Simulation summary

According to DFT (PBEsol), K4ZnP2 [R-3m] (+3% biaxial strain in the (0001) plane) has an energy relative to the unstrained structure of 7.163 meV atom⁻¹ and an average in-plane stress (tensile positive) of 1.086 GPa.
At the r2SCAN meta-GGA level, AlGaSc$_2$O$_6$ [Cm, #8] (-3% uniaxial strain along [010]) shows an energy relative to the unstrained structure of 9.767 meV atom⁻¹ and a uniaxial stress (+ tensile, − compressive) of -9.694 GPa.
According to DFT (PBEsol), Ba2ZrSnO6 [P4/mmm] (-1.2% biaxial strain in the (110) plane) has an energy relative to the unstrained structure of 4.800 meV atom⁻¹ and an average in-plane stress (tensile positive) of -4.297 GPa.
According to PET-OMAD-S (machine-learned potential), Ti$_2$CN [R-3m, #166] (+2% biaxial strain in the (0001) plane) has an energy relative to the unstrained structure of 11.99 meV atom⁻¹ and an average in-plane stress (tensile positive) of 9.643 GPa.
At the MACE-MPA-0 (machine-learned potential) level, AlGaYN$_3$ [Cm, #8] (+3% uniaxial strain along [100]) shows an energy relative to the unstrained structure of 5.900 meV atom⁻¹ and a uniaxial stress (+ tensile, − compressive) of 4.842 GPa.
According to Tersoff (force field), 6H-carborundum [P6$_3$mc, #186] (-1.5% uniaxial strain along [0001]) has an energy relative to the unstrained structure of 3.915 meV atom⁻¹ and a uniaxial stress (+ tensile, − compressive) of -8.133 GPa.
According to DFT-LDA, Ge$_4$N$_4$OS [Cm, #8] (-2% uniaxial strain along [010]) has an energy relative to the unstrained structure of 3.130 meV atom⁻¹, a uniaxial stress (+ tensile, − compressive) of -3.273 GPa and a m$_h$* (harmonic average over directions) of 2.515 m_e.
According to DFT-LDA, a free-standing 2D crystal of platinum(IV) sulfide (+4.8% biaxial strain in its plane) has an energy relative to the unstrained structure of 56.37 meV atom⁻¹ and a mean normal membrane stress (tension positive) of 4.876 N/m.
According to PET-OMat-S (machine-learned potential), TiNiSi-type NiMnGe (+3.6% uniaxial strain along [010], other dimensions held) has an energy relative to the unstrained structure of 8.153 meV atom⁻¹ and a uniaxial stress (+ tensile, − compressive) of 5.231 GPa.
At the SevenNet-0 (machine-learned potential) level, ZnMg$_2$O$_3$ [P-3m1, #164] (-1% uniaxial strain along [0001]) shows an energy relative to the unstrained structure of 0.718 meV atom⁻¹ and a uniaxial stress (+ tensile, − compressive) of -2.333 GPa.
At the rev-vdW-DF2 level, Sn$_4$AsF$_4$Cl [Cm, #8] (+3% biaxial strain in the (010) plane, other dimensions held) shows an energy relative to the unstrained structure of 4.379 meV atom⁻¹ and an average in-plane stress (tensile positive) of 1.353 GPa.
At the DFT-LDA level, W2MoSi6 [C222] (+1% biaxial strain in the (001) plane) (remark: doubtful: it includes the strain energy of another functional's geometry) shows an energy relative to the unstrained structure of 7.043 meV atom⁻¹.
According to DFT (PBEsol), Zr$_3$Pb$_2$CaO$_9$ [P4mm, #99] (-1.5% biaxial strain in the (001) plane, other dimensions held) has an energy relative to the unstrained structure of 6.590 meV atom⁻¹ and an average in-plane stress (tensile positive) of -4.957 GPa.
At the DFT-LDA level, Ge$_3$Si [P-4m2, #115] (-2% biaxial strain in the (100) plane) shows an energy relative to the unstrained structure of 10.12 meV atom⁻¹ and an average in-plane stress (tensile positive) of -3.907 GPa.
According to optB88-vdW, MoSTe [R3m, #160] (+2% uniaxial strain along [1-100]) has an energy relative to the unstrained structure of 3.931 meV atom⁻¹ and a uniaxial stress (+ tensile, − compressive) of 2.723 GPa.
According to DFT-LDA, Ag$_2$CaGeO$_4$ [I-42m, #121] (+0.8% uniaxial strain along [100]) has an energy relative to the unstrained structure of 0.096 meV atom⁻¹ and a uniaxial stress (+ tensile, − compressive) of 0.280 GPa.
At the GFN1-xTB (tight binding) level, β-gallia (+2% uniaxial strain along [010], other dimensions held) shows an energy relative to the unstrained structure of 2.950 meV atom⁻¹ and a uniaxial stress (+ tensile, − compressive) of 4.148 GPa.
At the DFT (PBEsol) level, ScGaO$_3$ [R-3, #148] (-1.5% uniaxial strain along [11-20]) shows an energy relative to the unstrained structure of 1.658 meV atom⁻¹ and a uniaxial stress (+ tensile, − compressive) of -3.118 GPa.
According to CHGNet 0.3.0 (machine-learned potential), SnGeO$_4$ [Cmmm, #65] (-1% biaxial strain in the (001) plane) has an energy relative to the unstrained structure of 1.906 meV atom⁻¹ and an average in-plane stress (tensile positive) of -2.782 GPa.
According to DFT-LDA, Si$_3$GeSn$_2$ [Imm2, #44] (+2% biaxial strain in the (001) plane) has an energy relative to the unstrained structure of 7.261 meV atom⁻¹ and an average in-plane stress (tensile positive) of 2.362 GPa.
At the DFT (PBEsol) level, Bi$_3$Ba$_4$ [I-43d, #220] (-0.75% biaxial strain in the (111) plane) shows an energy relative to the unstrained structure of 0.733 meV atom⁻¹ and an average in-plane stress (tensile positive) of -0.326 GPa.
According to DFT (PBE), GaTa$_2$Sc$_2$As [F222, #22] (-1.6% biaxial strain in the (010) plane) has an energy relative to the unstrained structure of 6.787 meV atom⁻¹ and an average in-plane stress (tensile positive) of -3.894 GPa.
According to MACE-MPA-0 (machine-learned potential), HfVCN [P4/mmm, #123] (-1% biaxial strain in the (001) plane) has an energy relative to the unstrained structure of 4.076 meV atom⁻¹ and an average in-plane stress (tensile positive) of -6.227 GPa.
At the EAM (force field) level, Co3Pd2Ni2 [R3m] (+1.6% biaxial strain in the (0001) plane, other dimensions held) shows an energy relative to the unstrained structure of 7.110 meV atom⁻¹ and an average in-plane stress (tensile positive) of 5.535 GPa.